First-principles data

[one-shot HSE06 on r2SCAN+rVV10 orbitals and geometries] freestanding HfO2 membrane with (100) faces and 12 cation layers, derived from the tetragonal P42/nmc polymorph, indexing cell: 3.6 × 3.6 × 5.2 Å, adsorbates: none (remark: this method missed its lab check; it may have no barrier to the lower form; only metastable; the k-mesh can miss a band edge): IE from the bulk valence band edge (higher-E_vac face) = 7.87 eV, IP (bulk VBM, lower-vacuum-level side) = 6.91 eV
[r2SCAN+rVV10] a free-standing (100) film of 6 cation layers cut from polar orthorhombic (Pca21) Hf0.5Zr0.5O2, polar axis c, Hf and Zr in alternate planes, with 1 × (O replaced by 2 F) on each face per 26 Å² cell (remark: the same calculation in HSE06 missed its lab check; the k-mesh can miss a band edge): ionization energy (IE) from the bulk VBM at the face with positive polarization charge = 8.12 eV, ionisation potential from the bulk valence band maximum at the negatively polarised face = 8.32 eV
[r2SCAN+rVV10] slab model of the monoclinic ZrO2 (100) surface (P21/c, free-standing, 6 cation layers), both in-plane lattice parameters strained by -3%, bare faces (remark: not checked against measurements; the k-mesh can miss a band edge): E_vac − E_VBM averaged over both surfaces = 7.55 eV, EA (average of both surfaces) = 3.27 eV, computed bandgap energy (counting any surface states) = 4.28 eV